First-principles data

A surface O atom (bonded to H and Si, and to Hf of the adsorbate; level with the adsorbate-free surface's top heavy atom) beside the adsorbed product of the step O-H* + Hf(OEt)4 → O-Hf(OEt)3* + EtOH on α-cristobalite SiO2(101) with 4.9 single silanols per nm² (coverage 0.61 per nm²) was studied in PBEsol ΔSCF on r2SCAN+rVV10 geometries (remark: its lab check passed, but had no case like this; the product may have lower forms), where its core-level O 1s binding energy (from the vacuum level of the adsorbate-free surface, calibrated to one measured line) equals 538.89 eV and its core-level O 1s binding-energy shift (relative to the substrate's own line) equals 0.95 eV.